## CdBaO2 [P3_121, no. 152]
PBEsol0+SOC results
calculated bandgap: 3.7 eV

## Ca2LiAsO [P4/mmm, no. 123]
DFT-HSE06 results
calculated bandgap: 1.1 eV

## KSeO4 [P-1]
DFT-PBEsol results
calculated bandgap: 3.3 eV

## Bi3CdN [Pm-3m, no. 221]
DFT-HSE06 results
calculated bandgap: 0.0 eV

## ordered MgSe0.25Te0.75 [I-42m, no. 121], +0.8% biaxial strain in the (001) plane
r²SCAN+D4 results
calculated bandgap: 2.8 eV

## L12 Ni3Mn [Pm-3m]
DFT-HSE06 results
calculated bandgap: 0.0 eV
expt.: band gap 0 eV (ordered fcc, metallic, no gap)

## K2RbH2F [I4/mmm, no. 139], +1.5% biaxial strain in the (001) plane, other dimensions held
M08-SO results
calculated bandgap: 6.6 eV

## AlInTe3 [R3c, no. 161]
DFT-HSE06 results
calculated bandgap: 0.0 eV

## elpasolite CuKCs2F6, -1.6% biaxial strain in the (111) plane
AK13 results
calculated bandgap: 1.9 eV

## SrCaF4 [I41/amd]
r²SCANh results
calculated bandgap: 8.8 eV

## SnGeO2 [P4/nmm], +1% uniaxial strain along [100]
DFT-r2SCAN results
calculated bandgap: 0.9 eV

## ordered Mg0.5Hg0.5O [R-3m, no. 166], +2.4% uniaxial strain along [0001]
DFT-HSE06 results
calculated bandgap: 3.0 eV

## ZrAu [P4/mmm], on the lattice of TiAu
DFT-HSE06 results
calculated bandgap: 0.0 eV

## LiSbTe2 [R-3m, no. 166]
GW (G₀W₀@r²SCAN) results
calculated bandgap: 1.2 eV

## Al4MgAgLa [P4/mmm, no. 123]
DFT-r2SCAN results
calculated bandgap: 0.0 eV

## La4Sr3O9 [R3, no. 146]
DFT-r2SCAN results
calculated bandgap: 3.7 eV